formula; space group; case; functional; result
HfMo7; C2/m; dilute Cu solute; r2SCAN; "E_sol(Cu) 1.38 eV; enthalpy of solution of Cu at saturation 1.45 eV; Cu-induced volume change per dopant atom -2.5 Å³"
Ti₂NbWC₄; P6₃/mmc; Cu at infinite dilution; r2SCAN; "E_sol(Cu) 2.89 eV; enthalpy of solution of Cu at saturation 2.89 eV; Cu-induced volume change per dopant atom 8.4 Å³; heat of solution at saturation minus that from the element 0.00 eV"
TaW4; I4/m; dilute Cu solute; PBEsol; "E_sol(Cu) 1.87 eV; enthalpy of solution of Cu at saturation 1.87 eV; Cu-induced volume change per dopant atom -2.6 Å³; heat of solution at saturation minus that from the element 0.00 eV"
WRe₄C₃; P6̄m2; Cu at infinite dilution; r2SCAN; "E_sol(Cu) 2.89 eV; enthalpy of solution of Cu at saturation 2.89 eV; Cu-induced volume change per dopant atom -0.9 Å³; heat of solution at saturation minus that from the element 0.00 eV"
Ti₃MoC₄; P6₃/mmc; Cu at infinite dilution; r2SCAN; "E_sol(Cu) 3.41 eV; enthalpy of solution of Cu at saturation 3.41 eV; Cu-induced volume change per dopant atom 9.2 Å³; heat of solution at saturation minus that from the element 0.00 eV"
Hf4NbC4N; Cm; dilute Cu solute; r2SCAN; "E_sol(Cu) 3.37 eV; enthalpy of solution of Cu at saturation 3.37 eV; Cu-induced volume change per dopant atom 2.1 Å³; heat of solution at saturation minus that from the element 0.00 eV"
MoTc₂Si; P4₂/n; Cu at infinite dilution; r2SCAN; "E_sol(Cu) 0.56 eV; enthalpy of solution of Cu at saturation 0.56 eV; Cu-induced volume change per dopant atom -3.2 Å³; heat of solution at saturation minus that from the element 0.00 eV"
HfZr₂N₃; P3̄m1; Cu at infinite dilution; r2SCAN; "E_sol(Cu) 0.89 eV; enthalpy of solution of Cu at saturation 0.89 eV; Cu-induced volume change per dopant atom -0.6 Å³; heat of solution at saturation minus that from the element 0.00 eV"